Calculated properties

HSE06 run on TaNbIr2Ge2 (Pm) finished: computed min. direct gap = 1.53 eV, computed band gap including spin-orbit coupling = 1.36 eV, computed smallest same-k valence-to-conduction gap with SOC = 1.51 eV
r2SCAN+rVV10 run on CsRbThCl6 (P-31c) finished: computed band gap = 5.30 eV
r2SCAN run on AgGa2Sn (C2/c) finished: reflectance at a wavelength of 450 nm = 81 %, reflectance at a wavelength of 550 nm = 80 %, reflectance at a wavelength of 633 nm = 81 %, reflectance at a wavelength of 650 nm = 81 %
r2SCAN with spin–orbit coupling run on RbTlCdO2 (C2/m) finished: magnitude of the valence-band spin splitting = 0.00 meV, k-linear spin-splitting coefficient of the valence band = 0.00 eV Å, spin-splitting energy ΔE (CB) = 0.00 meV, SOC-induced spin-splitting parameter α (conduction band) = 0.00 eV Å
r2SCAN+rVV10 run on SrCaMg2Bi4 (I4mm) finished: Bi 6s electron count per atom (filled states) = 1.9, band center ε_6s − EF of occupied Bi states = -10.85 eV, Bi 6p electron count per atom (filled states) = 4.2, band center ε_6p − EF of occupied Bi states = -2.35 eV
r2SCAN run on La8Mg (I4/mmm) finished: La–Mg nearest-neighbor distance = 3.57 Å, smallest lanthanum–lanthanum separation d_min = 3.62 Å
r2SCAN run on BaCaIn2Sn2 (P-3m1) finished: average net Bader charge per Ba atom = 1.22 e, average net Bader charge per Ca atom = 1.40 e, average net Bader charge per In atom = -0.37 e, average net Bader charge per Sn atom = -0.93 e
r2SCAN run on Ti2CrCoIr2Ga2 (P-4m2) finished: shear modulus μ = 96.5 GPa, Young's modulus of elasticity = 248 GPa, lateral contraction ratio ν = 0.29, density ρ = 10.9 g cm⁻³, bulk modulus −V(∂P/∂V) = 193 GPa, universal anisotropy index (5G_V/GR + KV/KR − 6) = 0.92
r2SCAN run on Li3Cr2ZrS6 (C2/m) finished: ρλ product along the least favorable axis = 106 ×10⁻¹⁶ Ω m²
r2SCAN run on CrTh3N6 (Cmc21) finished: principal EFG component Vzz at the Cr site = -4.86 ×10²¹ V/m², EFG asymmetry (Cr) = 0.27, Cr quadrupolar coupling magnitude = 17.6 MHz, frequency of the uppermost Cr NQR line = 8.93 MHz
r2SCAN run on Sr3W5N12 (Ia-3d) finished: average net Bader charge per Sr atom = 1.55 e, average net Bader charge per W atom = 2.58 e, average net Bader charge per N atom = -1.46 e
r2SCAN run on Y3Mg2Pd2CuAl (Amm2) finished: shear modulus μ = 28.0 GPa, Young's modulus of elasticity = 75.0 GPa, lateral contraction ratio ν = 0.34, density ρ = 5.47 g cm⁻³, bulk modulus −V(∂P/∂V) = 76.5 GPa, universal anisotropy index (5G_V/GR + KV/KR − 6) = 1.3
r2SCAN run on BaNiAl4 (Pmma) finished: reflectance at a wavelength of 450 nm = 56 %, reflectance at a wavelength of 550 nm = 54 %, reflectance at a wavelength of 633 nm = 51 %, reflectance at a wavelength of 650 nm = 52 %
r2SCAN run on La2Pd9Al16 (Immm) finished: volume-normalized absorption cross section of a small nanosphere in water (400–700 nm) = 18 μm²/μm³, volume-normalized absorption cross section of a small nanosphere in water (700–1350 nm) = 5.4 μm²/μm³
r2SCAN run on Sb2(SO4)3 (antimony sulfate) (P21/c) finished: computed smallest same-k valence-to-conduction gap with SOC = 4.89 eV
r2SCAN+rVV10 shifted to the HSE06 gap run on ReH6Cl12 (P-1) finished: computed absorption onset relative to the band gap = 0.04 eV, photon energy at which the direct absorption coefficient reaches 10 μm⁻¹ = 1.10 eV, α at 589 nm (direct transitions only) = 0.00 per μm, theoretical maximum power conversion efficiency of a 0.5 μm thick solar cell from direct absorption = 14.6 %